[r2SCAN+rVV10] (001)-oriented tetragonal BaTiO3 film (P4mm) sandwiched between shorted oxygen-terminated IrO2(110) electrodes, 11 cation planes thick, ending in TiO2, rutile IrO2 strained to fit the film, abrupt single-domain model, polarity named as it started, at the interface that the polarization points away from (remark: not checked against measurements; the film didn't stay uniform, so its phase and any polarization are only the starting ones): areal density of contacts from the film's Ti to the electrode's Ir = 11.4 per nm², shortest length of contacts from the film's Ti to the electrode's Ir = 3.28 Å, mean length of contacts from the film's Ti to the electrode's Ir = 3.38 Å